Computed values

With r2SCAN+D3(BJ), we obtain for monoclinic Nb$_3$VSe$_{10}$ (Pm) (+2% biaxial (001) strain at constant perpendicular cell length) an energy difference ΔE with respect to the unstrained lattice of 7.052 meV atom⁻¹ and a mean in-plane stress (negative in compression) of 2.181 GPa. Calculations on hexagonal Ti$_4$AlN$_3$ (P6$_3$/mmc) (+2% biaxial strain parallel to (10$\bar{1}$0)) with LDA+U yield an energy difference ΔE with respect to the unstrained lattice of 11.55 meV atom⁻¹ and a mean in-plane stress (negative in compression) of 8.268 GPa. With PET-MAD-S 1.6 (machine-learned potential), we obtain for tetragonal ordered SrPt$_2$Ga$_{1.5}$Al$_{0.5}$ (P$\bar{4}$m2) (uniaxial strain ∥ [001]: +2%, transverse dimensions constant) an energy difference ΔE with respect to the unstrained lattice of 2.913 meV atom⁻¹ and an applied uniaxial stress (σ > 0 for tension) of 2.308 GPa. With MACE-MPA-0 (machine-learned potential), we obtain for LiMgPdSn-type CrFeCoGe (-1.6% biaxial strain parallel to (001)) an energy difference ΔE with respect to the unstrained lattice of 0.956 meV atom⁻¹ and a mean in-plane stress (negative in compression) of -0.491 GPa. With rigid-ion Morse (force field), we obtain for tetragonal BaTiO$_3$ (P4mm) (uniaxial strain ε = +1.2% along [110]) (remark: doubtful) an energy difference ΔE with respect to the unstrained lattice of 1.292 meV atom⁻¹ and an applied uniaxial stress (σ > 0 for tension) of 2.688 GPa. Calculations on orthorhombic Ir$_3$Fe (Cmcm) (+2% biaxial strain parallel to (001)) with PET-OMat-S (machine-learned potential) yield an energy difference ΔE with respect to the unstrained lattice of 15.04 meV atom⁻¹ and a mean in-plane stress (negative in compression) of 8.242 GPa. With r2SCAN, we obtain for rhombohedral BaBiO$_3$ (uniaxial strain ε = -2% along [0001]) an energy difference ΔE with respect to the unstrained lattice of 2.989 meV atom⁻¹ and an applied uniaxial stress (σ > 0 for tension) of -2.705 GPa. With PET-OMAD-S+D3(BJ) (machine-learned potential), we obtain for a sheet of Pt$_3$S$_2$Te$_2$Se$_2$ (in-plane ε$_{xx}$ = ε$_{yy}$ = +1%) an energy difference ΔE with respect to the unstrained lattice of 1.620 meV atom⁻¹ and an average in-plane stress (tensile positive) of 0.663 N/m. With PET-OMat-S+D3(BJ) (machine-learned potential), we obtain for chalcopyrite AgAlS$_2$ (+2% biaxial strain parallel to (100)) an energy difference ΔE with respect to the unstrained lattice of 2.989 meV atom⁻¹ and a mean in-plane stress (negative in compression) of 1.153 GPa. With PBEsol, we obtain for trigonal InGeP (P3m1) (+0.75% biaxial strain parallel to (0001)) an energy difference ΔE with respect to the unstrained lattice of 1.059 meV atom⁻¹ and a mean in-plane stress (negative in compression) of 1.014 GPa. With MACE-MPA-0+D3(BJ) (machine-learned potential), we obtain for HgMg4Se2Te3 (R3m) (+1.6% uniaxial strain along [11-20]) an energy difference ΔE with respect to the unstrained lattice of 0.903 meV atom⁻¹ and an applied uniaxial stress (σ > 0 for tension) of 0.586 GPa. Calculations on SnPb2Si13 (P-42m) (-2.4% biaxial strain in the (001) plane) with PBEsol yield an energy difference ΔE with respect to the unstrained lattice of 11.20 meV atom⁻¹ and a mean in-plane stress (negative in compression) of -3.365 GPa.